Simulation summary

Crystal	Space group	System	Method	Remark	Result
monoclinic O<sub>6</sub>TiVY<sub>2</sub>(010)	P2<sub>1</sub>/c, monoclinic	top layer O, then O and Y, from the bulk band edges	r2SCAN+U	-	valence band maximum below the vacuum level 3.72 eV
huanzalaite (MgO<sub>4</sub>W)	-	neutral Mg-site vacancy, Mg-rich limit	r2SCAN meta-GGA	-	change in net magnetic moment 0.0 μ_B
Ca2MnAl2Si3O12(OH)	P21/m	(001) surface, ending in H (out of O2H) over O, O (out of CaO) and 2 Al, from the bulk band edges	HSE06 hybrid DFT	-	E<sub>vac</sub> − E<sub>CBM</sub> 3.62 eV
orthorhombic CsF<sub>4</sub>Sb(110)	Pbam, orthorhombic	top layer Cs, then F, from the bulk band edges	HSE06 hybrid DFT	-	valence band maximum below the vacuum level 6.56 eV
layered perovskite O<sub>4</sub>Sr<sub>2</sub>V(101)	-	top layer a half-occupied layer of O, then Sr	r2SCAN meta-GGA	-	WF 2.14 eV
Al4C2SeS	I-4	-	r2SCAN meta-GGA	-	formation energy from the elements -0.64 eV atom⁻¹
orthorhombic BrN<sub>3</sub>Pr<sub>6</sub>S<sub>4</sub>(103)	Pnma, orthorhombic	top layer Br (out of SBr), then PrS, PrBr, S, S (out of SBr) and S, from the bulk band edges	r2SCAN meta-GGA	4f levels left out	valence band maximum below the vacuum level 5.07 eV
Ag1.5Cu0.5ZnSiS4	Pc	random alloy	HSE06 hybrid DFT	-	computed E<sub>g</sub> 2.92 eV
hexagonal B<sub>2</sub>Hf	-	neutral B-site vacancy, B-rich limit	r2SCAN meta-GGA	-	defect formation energy 3.10 eV
monoclinic MgO<sub>4</sub>Te(001)	P2/c, monoclinic	top layer O, then O and MgTe	r2SCAN meta-GGA	-	specific surface energy 1.46 J/m2
CdTe	-	defect pair of Cd-site Na and Cd-site Ag	HSE06 hybrid DFT	-	pairing energy (p-type limit, E<sub>F</sub> = E<sub>v</sub>, energy released on pairing) 0.77 eV; pairing energy (E<sub>F</sub> = E<sub>v</sub> + E<sub>g</sub>/2, energy released on pairing) -0.32 eV; pairing energy (n-type limit, E<sub>F</sub> = E<sub>c</sub>, energy released on pairing) -0.32 eV; pairing energy (neutral pair from neutral constituents, energy released on pairing) 0.77 eV
ε-NTi<sub>2</sub>	-	dilute Si impurity	r2SCAN meta-GGA	it replaces N	solution energy referenced to the solute chemical potential at saturation 3.14 eV; volume change of the host lattice 17.0 Å³ per solute atom